Simulation summary

PBE gives rocksalt InN an average DOS within approximately ±0.2 eV of the Fermi level of 0.025 states/eV per atom, a polycrystalline shear modulus in the Voigt-Reuss-Hill approximation of 93.83 GPa, a polycrystalline Young's modulus (Hill) of 234.3 GPa, an elastic stiffness coefficient c11 of 247.7 GPa, an elastic stiffness coefficient c12 of 109.3 GPa and an elastic stiffness coefficient c44 of 115.1 GPa.

HSE06 gives an ultrathin sheet of MoS₂ (uniaxial strain of +0.75% parallel to the shortest primitive vector) (remark: doubtful: it includes the strain energy of another functional's geometry) an E(ε) − E(0) of 0.065 meV atom⁻¹.

vdW-DF-C09 gives orthorhombic La₂TiO₅ (-1% biaxial strain parallel to (010)) a calculated minimum direct band gap of 3.591 eV.

optB88-vdW gives monoclinic SnGe₃S₂Se₂ (Pm) a harmonic mean of the directional hole effective masses of 0.572 m_e.

PBE0@PBE gives NaAgCl2 (P4/mmm) (+0.8% biaxial strain in the (110) plane) a calculated minimum direct band gap of 5.540 eV.

r2SCAN gives trigonal ZrTe₂ (P3̄m1) (-0.75% biaxial strain parallel to (0001)) an average DOS within approximately ±0.2 eV of the Fermi level of 0.288 states/eV per atom and a ⟨v_F⟩ of 5.364 10⁵ m/s.

r2SCAN+rVV10 gives monoclinic AuIn₄ (C2/m) (uniaxial [010] strain of +1.6%) an average DOS within approximately ±0.2 eV of the Fermi level of 0.383 states/eV per atom.

r2SCAN gives monoclinic Fe₂Co₂Pd₃Ni (P2/m) a net magnetization of 1.50 Bohr magnetons per atom.

r2SCAN gives hcp Ag an average DOS within approximately ±0.2 eV of the Fermi level of 0.266 states/eV per atom and a ⟨v_F⟩ of 14.43 10⁵ m/s.

PBEsol predicts that TaCrP8 (C2) has an average DOS within approximately ±0.2 eV of the Fermi level of 0.254 states/eV per atom.

PBEsol+D3 gives orthorhombic CuGaCl₄ (Cmmm) (at 6 GPa) (remark: doubtful) a harmonic mean of the directional hole effective masses of 1.835 m_e.

r2SCAN gives monoclinic SnSiO₄ (Pc) (+2% biaxial strain parallel to (001)) a lattice parameter a of 5.625 Å, a b-axis lattice constant of 8.173 Å, a c-axis length of 4.222 Å, a density of 3.607 g/cm^3, an avg. NN distance r_NN of 1.735 Å and a d_min(Sn–first shell) of 1.922 Å.

rigid-ion Morse (force field) predicts that cubic GeO₂ (Fm3̄m) has an E − E(Pccn) of 707.2 meV atom⁻¹.

MACE-MPA-0 (machine-learned potential) gives Sr2ZrSnO6 (I4/m) (-2.4% biaxial strain in the (100) plane) an atomic volume of 13.6 Å^3/atom.

PET-OMAD-S (machine-learned potential) predicts that hexagonal InGaSe₃ (P6₃/mmc) has a lowest optical-branch frequency at the BZ center (negative for an imaginary mode) of -125.3 cm^-1.

r2SCAN gives trigonal Ge₂VBiS₅ (P3m1) (remark: doubtful: so small a gap may close between the k-points) a calculated band gap of 0.05 eV.